Simulation summary

When In0.875Al0.125P0.3125Sb0.6875/Zn0.8125Cd0.1875Te on CdSe0.5Te0.5(110) is calculated with HSE06 with spin–orbit coupling, the hole barrier from the first layer into the second is 0.455 eV and the calculated second layer's gap is 1.508 eV. When P6/mmm ThNi2(0001) on P-3m1 Mg3Sb2(10-11) is calculated with r2SCAN+rVV10 with HSE06 band edges (remark: this method failed a lab check: a barrier's change between two metals on one substrate), the electron barrier is 0.00 eV and the hole barrier is 0.52 eV. We ran r2SCAN+rVV10 on I4/mmm SrO2(001) on Pbca HfO2(001) and found that its work of separation is 1.46 J/m², its shortest distance across is 2.19 Å and its interface dipole is -2.91 eV. We ran r2SCAN+rVV10 on Fd-3m silicon(100) deposited on I4/mmm Na2HgO2(001) and found that its work of separation is 1.27 J/m², its shortest distance across is 1.60 Å and its interface dipole is 2.05 eV. When a crystalline zirconium nitride gate on alumina is calculated with r2SCAN (remark: a learned potential made the glass), the work function of the parted electrode is 2.267 eV and the unrelaxed work of separation is 1.824 J/m². When the osmium/zinc telluride (001) contact is calculated with r2SCAN with HSE06 band edges (remark: this method failed a lab check: a barrier's change between two contacts on one III–V crystal; this method failed a lab check: a barrier's change between two nitrides or other such compounds on Si or Ge), the electron barrier is 1.60 eV and the hole barrier is 0.36 eV. We ran r2SCAN+rVV10 on P213 RhSi(100) on Aea2 Si2CN4(100) and found that its shortest distance across is 1.76 Å and its interface dipole is -0.79 eV. When Pm-3m ScPd3(111) deposited on R-3m aluminum carbide (0001) is calculated with r2SCAN+rVV10, the shortest distance across is 2.41 Å and the interface dipole is 1.18 eV. When the titanium(0001)/ThH2-type diplatinum silicide (101) interface is calculated with r2SCAN+rVV10 (remark: this method failed its lab check), the work of separation is 4.36 J/m², the work of adhesion (at most twice the metal's surface energy) is 4.36 J/m² and the contact angle is 36 degrees. We ran r2SCAN+rVV10 on Pbca hafnium oxide (011) deposited on I41/amd dimolybdenum nitride (101), which rearranged (remark: this method missed its lab check) and found that its static permittivity of the film's bulk crystal along the normal is 19.6 and its electronic permittivity of the film's bulk crystal along the normal is 4.79. We ran r2SCAN+rVV10 with HSE06 band edges on the Fm-3m scandium arsenide (100)/I4/mcm silver tetrafluoroaurate (100) interface (remark: this method failed a lab check: a barrier's change between two metals on one substrate) and found that its electron barrier is 1.52 eV and its hole barrier is 0.78 eV. We ran r2SCAN+rVV10 with HSE06 band edges on a F-43m indium arsenide (100)/I4/mmm barium peroxide (001) heterostructure and found that its valence offset (film less substrate) is 1.97 eV and its conduction offset (film less substrate) is -1.59 eV. We ran r2SCAN+rVV10 with HSE06 band edges on Ia-3 La2O3(110) on P-4m2 Si3Ge(112) [diamond structure (110)] and found that its valence offset (film less substrate) is -3.42 eV and its conduction offset (film less substrate) is 0.67 eV. When P21/c As2Se3(010) on R3m GeTe(11-20) is calculated with r2SCAN+rVV10 with HSE06 band edges, the valence offset (film less substrate) is -1.12 eV and the conduction offset (film less substrate) is 0.14 eV. When P63/mmc terbium(10-11) deposited on Pnma magnesium tetraboride (100) is calculated with r2SCAN+rVV10, the shortest distance across is 2.48 Å. When the LaPt5/aluminum phosphide (001) contact is calculated with r2SCAN with HSE06 band edges (remark: this method failed its lab check), the electron barrier is 0.84 eV and the hole barrier is 1.42 eV. When the potassium(110)/calcium hexaboride-type lanthanum hexaboride (111) interface is calculated with r2SCAN+rVV10, the work of separation is 0.77 J/m², the work of adhesion (at most twice the metal's surface energy) is 0.26 J/m², the contact angle is 0 degrees and the spacing is 2.47 Å. When the Hf5Sn3/silicon(001) contact is calculated with r2SCAN with HSE06 band edges (remark: this method failed its lab check), the electron barrier is 0.29 eV and the hole barrier is 0.82 eV. When an aluminum nitride/1L-WSe2 gate stack is calculated with r2SCAN with hybrid band edges (remark: a learned potential made the glass; this method failed its lab check), the electron barrier is 0.89 eV and the hole barrier is 0.985 eV. When the Pt5Ga3/AlGaN2(0001) contact is calculated with r2SCAN, the interface energy is 1.34 J/m². We ran r2SCAN+rVV10 on F-43m indium arsenide (110) deposited on P2/c scandium niobate (110) and found that its work of separation is 0.47 J/m², its shortest distance across is 2.10 Å and its interface dipole is 0.52 eV. When a F-43m boron phosphide (110)/Cmc21 barium magnesium fluoride (010) heterostructure is calculated with r2SCAN+rVV10 with HSE06 band edges, the valence offset (film less substrate) is 5.31 eV and the conduction offset (film less substrate) is -2.20 eV. We ran r2SCAN+rVV10 with HSE06 band edges on 1L-InSe on an iridium(111) electrode (remark: this method failed a lab check: a barrier's change between two contacts, against spectra) and found that its electron barrier is 0.556 eV and its hole barrier is 1.856 eV. We ran r2SCAN+rVV10 with HSE06 band edges on P63/mmc V2GaC(0001) on R-3m RbLuSe2(10-14) (remark: this method failed a lab check: a barrier's change between two metals on one substrate) and found that its electron barrier is 0.16 eV and its hole barrier is 2.50 eV.